crystal	case	theory	remark	adsorption energy for molecular (undissociated) adsorption, negative if favourable [eV]
clean (0001) surface of ruthenium	tetrakis(dimethylamido)hafnium adsorbed on a full inhibitor layer of iodoethane (bound by EtI → C2H4* + I* + ½ H2; 2.5 per nm²), 1.57 nm² cell	rev-vdW-DF2//r2SCAN+rVV10	not checked against measurements	-0.81
amorphous Al2O3 surface with an OH density of 7.2 nm⁻²	tetrakis(dimethylamido)zirconium adsorbed, 1.11 nm² cell	optB88-vdW//r2SCAN+rVV10	not checked against measurements; crowded by its periodic images; includes a surface proton's move; one patch of a glass that a learned potential made; the slab has a lower form	-2.25
amorphous Si3N4 surface with 4.3 NH2 nm⁻² and 4.3 NH nm⁻²	H2 adsorbed on a full inhibitor layer of benzenethiol (bound by PhSH + NH2* → C6H5S* + NH3; 3.4 per nm²), 1.16 nm² cell	r2SCAN+rVV10	this method missed its lab check on layers' densities and losses; one patch of a glass that a learned potential made; the slab has a lower form	-0.06
AlN(0001) with a mixed 3:1 NH2:NH3 termination, one group on every top Al atom	(1-ethyl-1,4-cyclohexadiene)(ethylbenzene)ruthenium adsorbed, 1.00 nm² cell	rev-vdW-DF2//r2SCAN+rVV10	not checked against measurements; crowded by its periodic images; the polar slab has an unscreened field	-0.81
methylated amorphous SiO2 (a model of SiOCH), with 2.8 Si-CH3 and 1.4 OH per nm²	GeH4 adsorbed, 1.45 nm² cell	HSE06-D3(BJ)//r2SCAN+rVV10	not checked against measurements; one patch of a glass that a learned potential made; the slab may have a lower form	-0.40
amorphous Ta2O5 surface with an OH density of 4.7 nm⁻²	MoO2Cl2 adsorbed on a full inhibitor layer of (dimethylamino)trimethylsilane (bound by SiMe3(NMe2) + H* → SiC3H9* + C2H7N; 3.9 per nm²), 1.27 nm² cell	ωB97M-V//r2SCAN+rVV10	not checked against measurements; one patch of a glass that a learned potential made; the slab has a lower form	-0.44
clean (111) surface of copper	bis(ethylcyclopentadienyl)ruthenium adsorbed on a full inhibitor layer of HCOOH (bound by HCOOH → CHO2* + ½ H2; 6.7 per nm²), 1.48 nm² cell	r2SCAN+rVV10	not checked against measurements	-0.99
amorphous HfO2 with 6.7 OH per nm²	trimethylamine adsorbed, 1.19 nm² cell	HSE06-D3(BJ)//r2SCAN+rVV10	not checked against measurements; one patch of a glass that a learned potential made	-1.22
4H-SiC(0001) slab with every top-layer silicon atom terminated by one OH group	butanethiol adsorbed, 0.98 nm² cell	HSE06-D3(BJ)//r2SCAN+rVV10	not checked against measurements; on the hexagonally stacked one of this polytype's two terraces	-0.54
amorphous TiO2 surface with an OH density of 4.1 nm⁻²	tetrakis(dimethylamido)hafnium adsorbed on a full inhibitor layer of pyridine (bound by pyridine + H* → C5H6N*; 1.4 per nm²), less one molecule per cell,, 1.46 nm² cell	optB88-vdW//r2SCAN+rVV10	not checked against measurements; one patch of a glass that a learned potential made	-2.25
hydroxylated m-ZrO2(-111) with 4.5 bridging OH/nm²	H2 adsorbed on a full inhibitor layer of acetic acid (bound by AcOH + OH* → C2H3O2* + H2O; 4.5 per nm²), 1.33 nm² cell	ωB97M-V//r2SCAN+rVV10	r2SCAN+rVV10 missed its lab check on layers' densities and losses	-0.25
clean (110) surface of molybdenum	tricarbonyl(cycloheptatriene)molybdenum adsorbed on a full inhibitor layer of bis(dimethylamino)dimethylsilane (bound by SiMe2(NMe2)2 → SiC6H17N2* + ½ H2; 2.0 per nm²), less one molecule per cell,, 1.54 nm² cell	r2SCAN+rVV10	not checked against measurements; the adsorbed molecule has taken so much charge that it has all but reacted	-5.84